DFT results

TASK predicts that RbYSnF6 (P21/m) has a calculated min. direct gap minus E_g (TASK mGGA) of 0.10 eV.
TASK gives Lu2CI2 (P-3m1) a calculated min. direct gap minus E_g (TASK mGGA) of 0.65 eV.
TASK predicts that β-SrBr2 (Fm-3m) has a calculated min. direct gap minus E_g (TASK mGGA) of 0.00 eV.
TASK predicts that Ba2SrBr6 (I4/mmm) has a calculated min. direct gap minus E_g (TASK mGGA) of 0.00 eV.
TASK gives IrSI (F-43m) a calculated min. direct gap minus E_g (TASK mGGA) of 0.00 eV.